DFT (r2SCAN) run on SrAu4In4 (space group P42/nmc) finished: average QTAIM atomic volume of Sr = 22.6 Å³, average QTAIM atomic volume of Au = 27.8 Å³, average QTAIM atomic volume of In = 21.0 Å³
DFT (r2SCAN) run on CaLa3Ru (space group Pmmm) finished: average QTAIM atomic volume of Ca = 33.1 Å³, average QTAIM atomic volume of La = 39.6 Å³, average QTAIM atomic volume of Ru = 33.1 Å³
r²SCAN+U run on triclinic La3U2O10 (space group P1, no. 1) finished: average QTAIM atomic volume of La = 17.6 Å³, average QTAIM atomic volume of U = 14.5 Å³, average QTAIM atomic volume of O = 13.1 Å³
DFT (r2SCAN) run on orthorhombic WCoP (space group Pnma, no. 62) finished: average QTAIM atomic volume of W = 13.3 Å³, average QTAIM atomic volume of Co = 9.8 Å³, average QTAIM atomic volume of P = 12.8 Å³
DFT (r2SCAN) run on tetragonal BaNiRhGe2 (space group I-4m2, no. 119) finished: average QTAIM atomic volume of Ba = 26.6 Å³, average QTAIM atomic volume of Ni = 14.5 Å³, average QTAIM atomic volume of Rh = 20.0 Å³, average QTAIM atomic volume of Ge = 21.8 Å³
DFT (r2SCAN) run on cubic lanthanum aluminate (space group Pm-3m, no. 221) finished: average QTAIM atomic volume of La = 16.6 Å³, average QTAIM atomic volume of Al = 3.0 Å³, average QTAIM atomic volume of O = 11.6 Å³
r²SCAN+rVV10 run on SrCd5Cl12 (space group C2/m) finished: average QTAIM atomic volume of Sr = 18.2 Å³, average QTAIM atomic volume of Cd = 16.0 Å³, average QTAIM atomic volume of Cl = 30.0 Å³
DFT (r2SCAN) run on orthorhombic Sc6Rh5Ge (space group Immm, no. 71) finished: average QTAIM atomic volume of Sc = 10.3 Å³, average QTAIM atomic volume of Rh = 23.6 Å³, average QTAIM atomic volume of Ge = 23.2 Å³
r²SCAN+rVV10 run on monoclinic KGaSe2 (space group C2/c, no. 15) finished: average QTAIM atomic volume of K = 22.0 Å³, average QTAIM atomic volume of Ga = 14.2 Å³, average QTAIM atomic volume of Se = 37.8 Å³
DFT (r2SCAN) run on cubic YNiAuIn (space group F-43m, no. 216) finished: average QTAIM atomic volume of Y = 14.3 Å³, average QTAIM atomic volume of Ni = 17.9 Å³, average QTAIM atomic volume of Au = 24.4 Å³, average QTAIM atomic volume of In = 19.6 Å³
DFT (r2SCAN) run on Tl2Zn(SeO4)2·6H2O (space group P21/c) finished: average QTAIM atomic volume of Tl = 31.2 Å³, average QTAIM atomic volume of Zn = 8.8 Å³, average QTAIM atomic volume of H = 1.7 Å³, average QTAIM atomic volume of Se = 8.7 Å³, average QTAIM atomic volume of O = 17.4 Å³
DFT (r2SCAN) run on orthorhombic Ta11Nb4B20 (space group Immm, no. 71) finished: average QTAIM atomic volume of Ta = 12.7 Å³, average QTAIM atomic volume of Nb = 11.3 Å³, average QTAIM atomic volume of B = 8.9 Å³
r²SCAN+rVV10 run on orthorhombic SrZn2Sb2 (space group Pnma, no. 62) finished: average QTAIM atomic volume of Sr = 21.0 Å³, average QTAIM atomic volume of Zn = 17.6 Å³, average QTAIM atomic volume of Sb = 36.9 Å³
r²SCAN+rVV10 run on monoclinic Cs3La2DySe6 (space group C2/m, no. 12) finished: average QTAIM atomic volume of Cs = 38.4 Å³, average QTAIM atomic volume of La = 22.4 Å³, average QTAIM atomic volume of Dy = 17.0 Å³, average QTAIM atomic volume of Se = 39.3 Å³
DFT (r2SCAN) run on orthorhombic Y2Co3Ga5 (space group Ibam, no. 72) finished: average QTAIM atomic volume of Y = 15.1 Å³, average QTAIM atomic volume of Co = 15.5 Å³, average QTAIM atomic volume of Ga = 17.2 Å³
DFT (r2SCAN) run on orthorhombic LiNi3Ge (space group Cmcm, no. 63) finished: average QTAIM atomic volume of Li = 2.7 Å³, average QTAIM atomic volume of Ni = 12.4 Å³, average QTAIM atomic volume of Ge = 14.7 Å³
r²SCAN+rVV10 run on Au4Bi3Sb (space group Pm-3m) finished: average QTAIM atomic volume of Au = 24.9 Å³, average QTAIM atomic volume of Bi = 24.1 Å³, average QTAIM atomic volume of Sb = 23.9 Å³
DFT (r2SCAN) run on rhombohedral samarium oxyfluoride finished: average QTAIM atomic volume of Sm = 15.0 Å³, average QTAIM atomic volume of O = 14.6 Å³, average QTAIM atomic volume of F = 13.0 Å³
DFT (r2SCAN) run on hexagonal Nb6MnGa2 (space group P-62m, no. 189) finished: average QTAIM atomic volume of Nb = 16.5 Å³, average QTAIM atomic volume of Mn = 15.7 Å³, average QTAIM atomic volume of Ga = 18.0 Å³
r²SCAN+rVV10 run on triclinic C5H9CdClN2S3 (space group P-1, no. 2) finished: average QTAIM atomic volume of N = 19.4 Å³, average QTAIM atomic volume of H = 5.9 Å³, average QTAIM atomic volume of Cd = 15.8 Å³, average QTAIM atomic volume of C = 11.0 Å³, average QTAIM atomic volume of S = 26.5 Å³, average QTAIM atomic volume of Cl = 29.1 Å³
DFT (r2SCAN) run on trigonal HfZrBiP (space group P-3m1, no. 164) finished: average QTAIM atomic volume of Hf = 14.8 Å³, average QTAIM atomic volume of Zr = 15.0 Å³, average QTAIM atomic volume of Bi = 32.8 Å³, average QTAIM atomic volume of P = 23.9 Å³
r²SCAN+rVV10 run on monoclinic C18H10S2 (space group P2_1/c, no. 14) finished: average QTAIM atomic volume of C = 10.6 Å³, average QTAIM atomic volume of H = 6.6 Å³, average QTAIM atomic volume of S = 24.9 Å³
DFT (r2SCAN) run on Mg2TaNb3N6 (space group C2/m) finished: average QTAIM atomic volume of Mg = 4.4 Å³, average QTAIM atomic volume of Ta = 10.1 Å³, average QTAIM atomic volume of Nb = 11.1 Å³, average QTAIM atomic volume of N = 12.1 Å³
DFT (r2SCAN) run on rhombohedral Y2SnS (space group R3m, no. 160) finished: average QTAIM atomic volume of Y = 17.4 Å³, average QTAIM atomic volume of Sn = 38.3 Å³, average QTAIM atomic volume of S = 26.4 Å³
r²SCAN+rVV10 run on C17H17FO2 (space group P-1) finished: average QTAIM atomic volume of C = 9.2 Å³, average QTAIM atomic volume of H = 6.5 Å³, average QTAIM atomic volume of O = 18.4 Å³, average QTAIM atomic volume of F = 15.0 Å³
DFT (r2SCAN) run on tetragonal Mg2Rh2P (space group P4/mbm, no. 127) finished: average QTAIM atomic volume of Mg = 6.0 Å³, average QTAIM atomic volume of Rh = 23.9 Å³, average QTAIM atomic volume of P = 18.8 Å³
DFT (r2SCAN) run on alpha-Zn3P2 (space group P42/nmc) finished: average QTAIM atomic volume of Zn = 14.3 Å³, average QTAIM atomic volume of P = 24.3 Å³
DFT (r2SCAN) run on orthorhombic SrRu2Ga5 (space group Immm, no. 71) finished: average QTAIM atomic volume of Sr = 19.1 Å³, average QTAIM atomic volume of Ru = 21.3 Å³, average QTAIM atomic volume of Ga = 17.4 Å³
DFT (r2SCAN) run on Na2CaLaF8 (space group Pmmm) finished: average QTAIM atomic volume of Na = 8.2 Å³, average QTAIM atomic volume of Ca = 11.4 Å³, average QTAIM atomic volume of La = 17.8 Å³, average QTAIM atomic volume of F = 15.4 Å³
DFT (r2SCAN) run on hexagonal ScAgAl (space group P-6m2, no. 187) finished: average QTAIM atomic volume of Sc = 12.1 Å³, average QTAIM atomic volume of Ag = 27.2 Å³, average QTAIM atomic volume of Al = 17.0 Å³
r²SCAN+rVV10 run on RbBiGe2Cl8 (space group P-1) finished: average QTAIM atomic volume of Rb = 28.2 Å³, average QTAIM atomic volume of Bi = 20.6 Å³, average QTAIM atomic volume of Ge = 20.6 Å³, average QTAIM atomic volume of Cl = 32.2 Å³
DFT (r2SCAN) run on Gd3YV4O16 (space group C222) finished: average QTAIM atomic volume of Gd = 13.9 Å³, average QTAIM atomic volume of Y = 12.1 Å³, average QTAIM atomic volume of V = 7.4 Å³, average QTAIM atomic volume of O = 15.2 Å³